DFT results

Crystal	Symmetry	Theory	Result
barium tin tetrafluoride (BaSnF4)	P4/nmm	r2SCAN+rVV10	mean Bader basin volume (Ba) 22.8 Å³; mean Bader basin volume (Sn) 22.6 Å³; mean Bader basin volume (F) 13.8 Å³
Ba3Fe2PtO9	P63mc	r2SCAN+U	mean Bader basin volume (Ba) 21.3 Å³; mean Bader basin volume (Fe) 7.1 Å³; mean Bader basin volume (Pt) 11.7 Å³; mean Bader basin volume (O) 12.1 Å³
La2Pd4AsP3	P-4m2	r²SCAN	mean Bader basin volume (La) 20.8 Å³; mean Bader basin volume (Pd) 17.7 Å³; mean Bader basin volume (As) 17.8 Å³; mean Bader basin volume (P) 18.0 Å³
Pt2IrRh2Co2	C2/m	r²SCAN	mean Bader basin volume (Co) 10.0 Å³; mean Bader basin volume (Rh) 13.9 Å³; mean Bader basin volume (Ir) 15.9 Å³; mean Bader basin volume (Pt) 16.0 Å³
ZnPt2Sc2	Immm	r²SCAN	mean Bader basin volume (Sc) 11.1 Å³; mean Bader basin volume (Pt) 26.2 Å³; mean Bader basin volume (Zn) 15.4 Å³
Fr4Sb2S5	Cm	r2SCAN+rVV10	mean Bader basin volume (Fr) 43.4 Å³; mean Bader basin volume (Sb) 33.6 Å³; mean Bader basin volume (S) 37.2 Å³
RbAcPtO3	C2/m	r²SCAN	mean Bader basin volume (Rb) 24.9 Å³; mean Bader basin volume (Pt) 19.8 Å³; mean Bader basin volume (Ac) 21.4 Å³; mean Bader basin volume (O) 13.9 Å³
InLaBa2Se5	Cmc21	r2SCAN+rVV10	mean Bader basin volume (Ba) 27.3 Å³; mean Bader basin volume (La) 22.0 Å³; mean Bader basin volume (In) 20.2 Å³; mean Bader basin volume (Se) 36.2 Å³
In3Ca5	P-62m	r²SCAN	mean Bader basin volume (Ca) 17.4 Å³; mean Bader basin volume (In) 51.4 Å³
MoCuO3F2	P21/m	r2SCAN+U	mean Bader basin volume (Cu) 9.8 Å³; mean Bader basin volume (Mo) 8.8 Å³; mean Bader basin volume (O) 14.8 Å³; mean Bader basin volume (F) 12.9 Å³
EuCs3P2S8	P21	r2SCAN+rVV10	mean Bader basin volume (Cs) 37.0 Å³; mean Bader basin volume (Eu) 18.3 Å³; mean Bader basin volume (P) 9.8 Å³; mean Bader basin volume (S) 31.4 Å³
SnFrAs	P63mc	r2SCAN+rVV10	mean Bader basin volume (Fr) 41.5 Å³; mean Bader basin volume (Sn) 34.4 Å³; mean Bader basin volume (As) 33.1 Å³
Mo2KSbO8	P-1	r²SCAN	mean Bader basin volume (K) 20.2 Å³; mean Bader basin volume (Mo) 9.8 Å³; mean Bader basin volume (Sb) 19.5 Å³; mean Bader basin volume (O) 15.8 Å³
Cu3NiO6	Cmmm	r2SCAN+U	mean Bader basin volume (Cu) 8.3 Å³; mean Bader basin volume (Ni) 8.6 Å³; mean Bader basin volume (O) 10.7 Å³
Cr2P3O10	P21/m	r2SCAN+U	mean Bader basin volume (Cr) 8.8 Å³; mean Bader basin volume (P) 2.8 Å³; mean Bader basin volume (O) 14.5 Å³
Zn2Co2Mn	R-3m	r²SCAN	mean Bader basin volume (Mn) 11.4 Å³; mean Bader basin volume (Co) 12.7 Å³; mean Bader basin volume (Zn) 12.2 Å³